crystal; symmetry; method; remark; highest optical phonon frequency at Γ [cm-1]
SrTlB2O6; R-3; HSE; without LO-TO splitting; 1260
Sc2GaAlN4; P4mm; r²SCAN; without LO-TO splitting; 778
Ti6CuTe2; P-62m; GGA-PBEsol; without LO-TO splitting; 297
LiSnAs; R-3m; SOGGA; without LO-TO splitting; 338